We ran PBEsol on Sc4GeS2 (I4/mmm) and found that its room-temperature resistivity is 34.6 μΩ cm.
We ran r2SCAN on FeSr2N2 (P-1) (remark: the magnetic order is undecided) and found that its maximum local magnetic moment is 2.62 μB, its saturation magnetization is 0.05 T and its magnetic energy difference ΔE = E_other − E_FM (lowest-energy other order) is -194 meV per magnetic atom.
When Ni7Ge (Fm-3m) is calculated with PBEsol, the average current spin polarisation with electron–phonon scattering alone is 63 %, the maximum current spin polarization in any direction (electron–phonon scattering only) is 63 %, the absolute value of the average spin polarisation of the phonon-limited current is 63 % and the phonon-limited electrical resistivity at room temperature in the lowest-resistivity direction is 9.25 μΩ cm.
When wolframite indium tantalate (P2/c) is calculated with the Wannier-Mott model (on r2SCAN's masses and permittivity), the exciton binding energy E_b (Wannier–Mott model) is 0.597 eV and the exciton Bohr radius (Wannier-Mott model) is 2.7 Å.
We ran r2SCAN on Cr2MnNiY4O12 (P-1) and found that its bulk modulus B_0 is 202 GPa.
We ran isotropic Eliashberg theory in r2SCAN on Sc6O5 (C2/m) and found that its isotropic Eliashberg T_c (r2SCAN) is 9.1 K.
When SrCuBi (P63/mmc) is calculated with r2SCAN, the mass per unit volume is 7.20 g/cm³, the decomposition energy (negative if stable) is 36 meV/atom, the cohesion energy is 3.30 eV/atom and the electronic density of states at the Fermi level N(E_F) is 0.01 per eV per atom.
We ran r2SCAN+rVV10 on FeSbSe (P2_1/c) and found that its cell volume per atom is 17.8 A^3/atom.
When VTi5C6 (C2/m) is calculated with r2SCAN, the phonon-limited resistivity at room temperature along the most conductive direction (r2SCAN) is 20.52 μΩ cm.
When CdCa2P2 (Cmc2_1) is calculated with r2SCAN, the theoretical Kane parameter E_p for the transition across the lowest direct bandgap is 0.44 eV.
When hübnerite (manganese tungstate) (temperature: 300) is calculated with Boltzmann equation in PET-OMat, on a structure that the potential relaxed and DFT didn't (remark: without scattering by spins), the isotropic average of the lattice thermal conductivity κ_l at room temperature from MLP-based BTE calculations is 5.26 W m-1 K-1, the lattice thermal conductivity along the most conductive direction at room temperature from the Boltzmann transport equation with a machine-learned potential is 7.40 W m-1 K-1, the phonon thermal conductivity κ_ph in the direction where it is lowest, from the Boltzmann equation with an ML potential at room temperature is 3.86 W m-1 K-1, the ratio of maximum to minimum directional lattice thermal conductivity at room temperature from the Boltzmann transport equation with a machine learning interatomic potential is 1.92, the mean lattice contribution to the thermal conductivity at room temperature with all elements monoisotopic (Boltzmann equation, machine-learnt potential) is 5.27 W m-1 K-1 and the BTE-calculated a-axis lattice thermal conductivity κ_L at room temperature using a machine learning potential (MLP) is 4.52 W m-1 K-1.
When SnBeSb2 (I-42d) is calculated with r2SCAN, the clamped-ion permittivity ε_∞ computed with the r2SCAN functional is 13.98.